Calculated properties

a free-standing (100) slab of polar orthorhombic (Pca21) HfO$_2$ with 6 cation layers (polar axis c, 1×2 cell, bare, doped with 2 Gd for Hf and 1 O vacancy per 51 Å² cell, dopants in the outermost cation layer) was studied in one-shot HSE06 on r2SCAN+rVV10 orbitals and geometries (remark: not checked against measurements; the doped film is only metastable), where its E$_{sol}$ (from bixbyite Gd$_2$O$_3$, releasing m-HfO$_2$) equals 0.101 eV per Gd. a slab model of the tetragonal ZrO$_2$ (101) surface (P42/nmc, free-standing, 6 cation layers) (indexed on a 3.6 × 3.6 × 5.2 Å cell, bare, doped with 2 Gd for Zr and 1 O vacancy per 45 Å² cell, dopants in the second cation layer) was studied in r2SCAN+rVV10 (remark: not checked against measurements), where its E$_{sol}$ (from bixbyite Gd$_2$O$_3$, releasing m-ZrO$_2$) equals -0.594 eV per Gd and its E$_{vac}$ offset change vs. undoped film (dopant-side face − far face) equals -1.07 eV. a substrate-free Hf$_{0.5}$Zr$_{0.5}$O$_2$ film 6 cation layers thick, cut parallel to the (-111) plane of the monoclinic P21/c crystal (Hf and Zr in alternate planes, bare, doped with 2 Gd for Hf and 1 O vacancy per 44 Å² cell, dopants in the second cation layer) was studied in LDA on r2SCAN+rVV10 geometries (remark: not checked against measurements; includes a move of the O vacancy to the surface), where its E$_{sol}$ (from bixbyite Gd$_2$O$_3$, releasing m-HfO$_2$) equals 0.024 eV per Gd and its E$_{vac}$ offset change vs. undoped film (dopant-side face − far face) equals -0.33 eV.